formula & symmetry & case & method & remark & result \\
\hline
AgIn3P2Te2 & P-4m2, #115 & - & r2SCAN+rVV10 and r2SCAN & - & stiffness coefficient c11 91.4 GPa; stiffness coefficient c12 29.8 GPa; stiffness coefficient c13 47.0 GPa; stiffness coefficient c33 76.5 GPa; stiffness coefficient c44 23.1 GPa; stiffness coefficient c66 13.3 GPa \\
Ge2SiAs3 & C2/m & at 600 K & r2SCAN+rVV10 & - & heat-carrier mean free path (median) 55 nm; median group velocity of heat-carrying phonons 2.2 km s⁻¹; median heat-carrier lifetime 22 ps \\
NiCo4VS8 & R3m & - & r2SCAN+U and HSE06 & - & ε_∞ 12.6; ionic contribution to the dielectric constant 1.79; RI 3.55; optical birefringence 0.132; normal-incidence reflectance below the band gap 0.314; α_el 42.2 Å³ per formula unit \\
BiGaO3 & R3c, #161 & - & r2SCAN & - & ε_∞ 5.51; ionic contribution to the dielectric constant 32.4; RI 2.35; optical birefringence 0.066; normal-incidence reflectance below the band gap 0.162; α_el 8.69 Å³ per formula unit \\
B2AsP & I-42d, #122 & - & r2SCAN & signs depend on the cell's orientation & e14 0.17 C m⁻²; e36 0.16 C m⁻² \\
BaV2O2F8 & P-1, #2 & at 300 K & r2SCAN+rVV10 & - & cutoff frequency for 50% of the phonon heat transport 50 1/cm; cutoff frequency for 90% of the phonon heat transport 291 1/cm \\
CoGa2Al6 & P-62m, #189 & - & r2SCAN & - & intraband plasma frequency Ω_p 6.5 eV; Fermi velocity v_F (rms) 0.98 ×10⁶ m/s; N_↑(E_F) + N_↓(E_F) 0.26 per eV per atom; electron-phonon coupling strength 0.76; transport e-ph coupling strength (λ_tr) 0.89; phonon energy at 50% of the integrated transport EPC strength λ_tr 7.1 meV \\
AgCd2GaS4 & I-42m, #121 & - & r2SCAN + spin-orbit coupling & - & thermoelectric power of the undoped crystal parallel to the a axis at 900 K -649 uV/K; c-axis Seebeck coefficient α_c (undoped, T = 900 K) -689 uV/K \\
TiPt8 & I4/mmm & at 600 K & r2SCAN & - & cutoff frequency for 50% of the phonon heat transport 66 1/cm; cutoff frequency for 90% of the phonon heat transport 128 1/cm \\
Mg2B24C & P-4n2 & - & r2SCAN & - & mean linear expansion coefficient α at 100 K 0.6 ppm/K; mean linear expansion coefficient α at 200 K 2.2 ppm/K; mean linear expansion coefficient α at 300 K 4.1 ppm/K; mean linear expansion coefficient α at 400 K 5.5 ppm/K; mean linear expansion coefficient α at 500 K 6.4 ppm/K; mean linear expansion coefficient α at 700 K 7.4 ppm/K \\
CaHfN2 & R-3m, #166 & at 600 K & r2SCAN & - & cubic force at classical thermal amplitudes (% of harmonic) 17; percentage contribution of four-phonon processes to the scattering of heat-carrying phonons 14; percentage of lattice thermal conductivity from wave-like tunnelling 5 \\
zircon-type NdVO4 & - & hole carriers & HSE06 & - & maximum PF/τ at 300 K 28 ×10¹⁰ W/(m K² s); maximum PF/τ at 600 K 53 ×10¹⁰ W/(m K² s); maximum PF/τ at 900 K 63 ×10¹⁰ W/(m K² s) \\
α-TiNI & Pmmn, #59 & - & r2SCAN + spin-orbit coupling & The undoped crystal's own electrons and holes change the coefficient by 10 μV/K or more up to 10¹⁹ per cm³ at 300 K, up to 10²⁰ at 600 K and up to 10²⁰ at 900 K, and the second set's often at heavier doping and lower temperature too. Those values, of which some even have their sign reversed, hang on the gap, and on giving electrons and holes the same relaxation time. r2SCAN usually makes a gap too narrow. HSE06 gives these bands a gap of 0.47 eV & 300 K thermoelectric power (TEP) without doping -32 uV/K; 600 K thermoelectric power (TEP) without doping -9 uV/K; 900 K thermoelectric power (TEP) without doping 24 uV/K \\
PdCrGeO6 & P42nm, #102 & - & r2SCAN and PBEsol+U & signs depend on the cell's orientation & piezoelectric matrix element d15 (strain-charge form) -0.6 pC/N; piezoelectric matrix element d31 (strain-charge form) -0.4 pC/N; piezoelectric matrix element d33 (strain-charge form) 0.6 pC/N \\
MgCd2O3 & Cc, #9 & - & r2SCAN & - & ε_∞ 4.46; ionic contribution to the dielectric constant 4.25; RI 2.11; optical birefringence 0.015; normal-incidence reflectance below the band gap 0.128; α_el 11.2 Å³ per formula unit \\
Sr2V2O7 & C2/m, #12 & free carriers (electrons) & HSE06 + spin-orbit coupling & - & Seebeck coefficient at 300 K and a carrier concentration of 1e+18 cm⁻³ -701 uV/K; Seebeck coefficient at 300 K and a carrier concentration of 1e+19 cm⁻³ -503 uV/K; Seebeck coefficient at 300 K and a carrier concentration of 1e+20 cm⁻³ -307 uV/K; Seebeck coefficient at 300 K and a carrier concentration of 1e+21 cm⁻³ -134 uV/K \\